DFT results

Crystal & Space group & Functional & Net moment without the 4f moments of Dy and Ho [μB per formula unit] \\
\hline
CeDyHo$_2$N$_4$ & #10 & DFT (r2SCAN) & 0.00 \\